## Cu2AlRhO4 (R-3m)
r2SCAN results
calculated energy gap: 1.5 eV

## Al2SnSe4 (C2)
HSE06 results
calculated energy gap: 1.3 eV